First-principles data

r2SCAN+D3(BJ) run on bismuth monosulfide (C2/m), external pressure of 3 GPa finished: density of states within about 0.4 eV of the Fermi level = 0.350 states/eV per atom
hybrid DFT (HSE06) run on Fe2LiB2 (I4/mmm), at the lattice parameters of MgFe2B2 finished: density of states within about 0.4 eV of the Fermi level = 0.300 states/eV per atom, largest spin moment on one atom = 2.508 μB
r2SCAN+D3(BJ) run on In3B5N5P3 (P3m1) finished: density of states within about 0.4 eV of the Fermi level = 0.303 states/eV per atom
r2SCAN+D3(BJ) run on C10H6Cl2AgI4N2 (P-1), on the lattice of C10H6Cl2CuI4N2 finished: density of states within about 0.4 eV of the Fermi level = 0.113 states/eV per atom
HISS+SOC run on PtLa4SeS2 (Imma), Imma configuration, 62% heteroatomic pairs finished: density of states within about 0.4 eV of the Fermi level = 0.495 states/eV per atom
DFT-PBEsol run on CuCo9WTi (R3m), [1-100] axis strained uniaxially by +1.5% finished: density of states within about 0.4 eV of the Fermi level = 1.095 states/eV per atom, spin polarisation near the Fermi level = -46.46 %, largest spin moment on one atom = 1.366 μB, energy relative to the unstrained cell = 2.137 meV/atom, uniaxial stress, positive in tension = 4.095 GPa
DFT-PBEsol run on Pb6GeSi5 (P3m1), on the lattice of Sn6GeSi5 finished: density of states within about 0.4 eV of the Fermi level = 0.257 states/eV per atom
DFT (r2SCAN) run on Mn5ZrHf4 (P4/mmm), spin-paired calculation finished: density of states within about 0.4 eV of the Fermi level = 1.450 states/eV per atom
PBEsol+SOC run on GaCo2Hf (P42/mmc) finished: density of states within about 0.4 eV of the Fermi level = 0.710 states/eV per atom, largest spin moment on one atom = 0.400 μB, largest orbital moment on one atom, in size = 0.019 μB, energy relative to the Fm-3m order = 130.2 meV/atom
hybrid DFT (HSE06) run on WNb3Si2C6 (P3m1), [11-20], [0001] shear strain component = +1.5% (remark: doubtful: the average over energy may be far from the value at the Fermi level itself, and can even change the other way) finished: density of states within about 0.4 eV of the Fermi level = 0.303 states/eV per atom
hybrid DFT (HSE06) run on IrCoTi2Ge2 (Pmc21) finished: density of states within about 0.4 eV of the Fermi level = 0.501 states/eV per atom
DFT-PBEsol run on GaMnZr2Hf3Sb2 (Amm2), (001)-layered antiferromagnetic order finished: density of states within about 0.4 eV of the Fermi level = 0.585 states/eV per atom, largest spin moment on one atom = 3.604 μB, energy relative to the ferromagnetic start = 1.54 meV per Mn atom
DFT-PBEsol run on Nb2CaSrO6 (Pmn21), [010] axis strained uniaxially by +0.75% finished: density of states within about 0.4 eV of the Fermi level = 0.299 states/eV per atom, energy relative to the unstrained cell = 0.311 meV/atom, uniaxial stress, positive in tension = 1.208 GPa
DFT-PBEsol run on ZrCuNaSe3 (Cmcm), at the lattice parameters of NaCuZrS3 finished: density of states within about 0.4 eV of the Fermi level = 0.109 states/eV per atom
DFT (r2SCAN) run on Ti2SiWC4 (P3m1) finished: density of states within about 0.4 eV of the Fermi level = 0.311 states/eV per atom
MS2 run on TiAg6Al5 (Cmmm), +1.5% biaxial strain in the (001) plane finished: density of states within about 0.4 eV of the Fermi level = 0.424 states/eV per atom
HSE03 run on Mo8W2Nb (C2/m), -0.8% equibiaxial strain in (010) finished: density of states within about 0.4 eV of the Fermi level = 0.430 states/eV per atom, energy relative to the unstrained cell = 3.734 meV/atom, mean in-plane stress, positive in tension = -4.834 GPa
r2SCAN+SOC run on Y3MgLi2S6 (C2/m), [001], [010] shear strain component = +1.5% finished: density of states within about 0.4 eV of the Fermi level = 0.228 states/eV per atom
WC run on In2Co (Fddd) finished: density of states within about 0.4 eV of the Fermi level = 0.940 states/eV per atom
BEEF-vdW run on Pt2NiAgCo8 (P2/m) finished: density of states within about 0.4 eV of the Fermi level = 1.061 states/eV per atom, spin polarisation near the Fermi level = -69.60 %, largest spin moment on one atom = 1.743 μB
DFT-PBEsol run on ZnRu2Mn (R-3m) finished: density of states within about 0.4 eV of the Fermi level = 1.017 states/eV per atom, largest spin moment on one atom = 2.424 μB
DFT (LDA) run on In2Cu4Ni5Sb (P3m1) finished: density of states within about 0.4 eV of the Fermi level = 0.663 states/eV per atom
DFT (r2SCAN) run on Mg2Mo4NiRh5 (I4/mmm), +2% biaxial strain in the (001) plane, other dimensions held finished: density of states within about 0.4 eV of the Fermi level = 0.698 states/eV per atom, mean in-plane stress, positive in tension = 8.866 GPa
BEEF-vdW run on Al2Tl4MgCa2 (P-1) finished: density of states within about 0.4 eV of the Fermi level = 0.425 states/eV per atom